## amorphous In-Ga-Zn oxide (In:Ga:Zn = 1:1:4), O atom (bonded to 2 In and 2 Zn; 3.21 Å from the defect) at interstitial H (charge +1; as a hydroxyl; nearest metals Zn at 2.5 Å, In at 2.6 Å, Ga at 2.7 Å, In at 2.8 Å and Zn at 2.9 Å)
DFT (r2SCAN) results
remark: not checked against measurements; a learned potential made the glass; without the cell's charged background, about 0.2 eV higher per unit of positive charge; with the core hole its sign may differ
initial-state O 1s core-level shift (CLS) from the mean O binding energy in the defect-free film: -0.02 eV
change in the atom's initial-state O 1s binding energy on introducing the defect: -0.11 eV

## m-ZrO2 (110) slab in vacuum (P21/c, 7 cation layers), adsorbate-free
r²SCAN+rVV10 results
remark: not checked against measurements; the k-mesh can miss a band edge
ionization energy of the surface with the higher vacuum level: 5.71 eV
surface ionization potential on the side where the vacuum level lies lower: 5.65 eV
electron affinity (EA) at the higher-vacuum-level face: 1.90 eV
electron affinity (EA) on the lower-vacuum-level side: 1.84 eV
calculated band-gap energy (counting any surface states): 3.81 eV

## aminated m-HfO2(001) with 3.8 bridging NH2/nm² and 3.8 bridging OH/nm², reaction SiMe3(NMe2) → SiMe3* + NMe2* (SiMe3(NMe2) = (dimethylamino)trimethylsilane), 1.06 nm² of surface per supercell
r²SCAN+rVV10 results
remark: the slab has a lower form
Si–O bond length of the newly formed bond in the product: 1.69 Å
N–Hf bond length of the newly formed bond in the product: 2.16 Å

## SiH4 adsorbed on bare θ-TaN(0001), ending in Ta, coverage 1.12 per nm², intact
vdW-DF2 results
remark: the same calculation in r2SCAN+rVV10 missed its lab check; the surface is metastable, as it has a lower form; at best metastable, as a reacted form is lower in r2SCAN+rVV10
adsorption energy (negative if bound): -1.86 eV

## polar orthorhombic (Pca21) ZrO2 with Sr on 3.12% of the cation sites and W on 3.12% of the cation sites, stress-free, one quasi-random Zr30SrWO64 cell, single domain, axis 1 the long one and 3 along the polarization as counted from fluorite
r²SCAN+rVV10 results
clamped-ion piezoelectric coefficient e33: 0.65 C/m2
relaxed-ion minus clamped-ion piezoelectric constant e33: -2.53 C/m2
clamped-ion elastic constant C33: 420 GPa

## the aqueous cleavage of the Si-H bond of Si(OSiH3)(SiH3)(OH)-H (a cluster model of silicon with oxygen) by OH⁻, 3 further explicit waters, etchant at 1 mol/L, associative path
r²SCAN-D4/SMD//B3LYP-D4 results
remark: this method missed its lab check; in ωB97M-V/SMD it lies below a neighboring minimum, so is no barrier from that side
G_rel of the 3rd TS (H transfer, T = 25 °C, zero at separated reactants): -8.9 kJ/mol

## Cu2Al3 (space group P-3m1), vacancy-mediated Cu self-diffusion jump, migration path of 4.14 Å, initial-to-final site vector (0.33, 0.67, -0.68) in crystal coordinates
r²SCAN + a wind-force scattering model results
remark: this method missed its lab check; the jump passes through an intermediate minimum
electron-wind coefficient K = Z*_wind ρ for current along the jump (negative for a push along the electron flow): -82 μΩ-cm
wind effective valence multiplied by resistivity, K, for current flow parallel to c (negative sign for a wind force along the electron flow): -91 μΩ-cm
electron-wind parameter K, effective wind charge number multiplied by resistivity, current in the basal plane perpendicular to c (negative sign: push along the electron flow): -64 μΩ-cm

## gas-phase EI fragmentation pathway AlH2Cl + e⁻ → AlH2 + Cl⁺ + 2e⁻
r²SCAN-D4//ωB97X-D3(BJ) results
remark: not checked against measurements
E_th (thermochemical, 0 K): 18.08 eV

## phosphosilicate glass with one P to eight Si (modelled as Si32P4O74), one HCl molecule
transition-state theory on PBE0-D3(BJ) on r²SCAN+rVV10 geometries results
remark: not checked against measurements; the glass is a bond-switching model; for the intact gas, which may also react with the glass; uncertain by an order of magnitude or more; a real film may be far more permeable; in some cells a lower path may be missing
median log10 gas permeability over 5 cells (mol·m⁻¹·s⁻¹·Pa⁻¹, dilute limit, 200 °C): -27.6
median log10 gas permeability over 5 cells (mol·m⁻¹·s⁻¹·Pa⁻¹, dilute limit, 400 °C): -23.8
median log10 gas permeability over 5 cells (mol·m⁻¹·s⁻¹·Pa⁻¹, dilute limit, 900 °C): -19.8

## In2O3 in the amorphous state, In atom (bonded to 5 O and 1 H; to 6 O without the defect; 2.03 Å from the defect) at an O vacancy holding one H (charge +1; as H on metal; the missing O was bonded to 4 In; nearest metals In at 2.0 Å, In at 2.1 Å, In at 2.4 Å, In at 2.4 Å and In at 3.7 Å)
LAK on r²SCAN geometries results
remark: such values missed their lab check, which had only other elements; a learned potential made the glass
C_Q (e²qQ/h) of ¹¹⁵In: 93 MHz

## gaseous GaO(OH), name: hydroxooxogallium
ωB97X-D3(BJ) results
harmonic frequency ω_1 (of 6 modes, lowest first): 186 cm^-1
harmonic frequency ω_2 (of 6 modes, lowest first): 196 cm^-1
harmonic frequency ω_3 (of 6 modes, lowest first): 718 cm^-1
harmonic frequency ω_4 (of 6 modes, lowest first): 826 cm^-1
harmonic frequency ω_5 (of 6 modes, lowest first): 984 cm^-1
harmonic frequency ω_6 (of 6 modes, lowest first): 3896 cm^-1

## C_i near the SiO2/4H-SiC(1-100) interface, 0.9 Å into the 4H-SiC from interface 1, bonded to 3 C at charge +2, bonded to 3 C + 1 Si at charge -4, Fermi level at the VBM of 4H-SiC, against graphite
HISS results
remark: one site in one model; includes a wider rearrangement of the stack; the defect moves or rebonds away from this site; not checked against measurements
E_f (q = +1): 1.72 eV
E_f (q = 0): 3.73 eV
E_f (q = -1): 7.01 eV

## MFM capacitor of tetragonal (P4mm) BaTiO3 (001) with its Ir-terminated IrAl(001) top and bottom electrodes shorted, monodomain ferroelectric of 17 cation planes with TiO2 terminations, CsCl-type IrAl epitaxially strained to it, atomically sharp interfaces, planes counted from the interface with negative bound polarization charge
r²SCAN+rVV10 results
remark: not checked against measurements; the electrode is strained by up to 6.2%
out-of-plane polar offset Δz(cation–anion) at cation plane 1: 0.04 Å
out-of-plane polar offset Δz(cation–anion) at cation plane 2: 0.10 Å
out-of-plane polar offset Δz(cation–anion) at cation plane 3: 0.11 Å
out-of-plane polar offset Δz(cation–anion) at cation plane 4: 0.10 Å
out-of-plane polar offset Δz(cation–anion) at cation plane 5: 0.11 Å
out-of-plane polar offset Δz(cation–anion) at cation plane 6: 0.09 Å

## gas-phase dissociation Ni(OH)(acac) → Ni(OH) + acac, acac: acetylacetonato
B2GP-PLYP-D3(BJ)//ωB97X-D3(BJ) results
remark: not checked against measurements; spin-contaminated; an electronic state is unsure
bond dissociation energy at 0 K: 4.70 eV

## HI(ads) on Cl-precovered Mo(110) with an Cl areal density of 8.9 × 10^14 cm⁻², slab area 1.12 × 10⁻¹⁴ cm² per cell
r²SCAN+rVV10//rev-vdW-DF2 results
remark: the same calculation in rev-vdW-DF2 missed its lab check on clean surfaces
adsorption energy E_ads (negative = bound): -0.24 eV

## reaction Rh(C2H4)2(acac)* → Rh(CH3C(O)CHC(CH2)O)(C2H4)2* + H* on Rh(111) precovered with 23.5 B per nm², 1.57 nm² cell, acac: acetylacetonate
rev-vdW-DF2 results
remark: this method missed its lab check on clean surfaces' barriers; the layer has a lower arrangement that the search missed; the search may have missed a lower arrangement of the layer; it binds differently on the clean surface; the clean surface's cell may differ in width
ΔE_TS relative to the clean surface (gas-phase reference for both): 1.21 eV